Simulation summary

When ordered Sr₀.₅Ca₁.₅AuO₂Cl [No. 6] is calculated with DFT-LDA, the theoretical band-gap energy is 2.72 eV.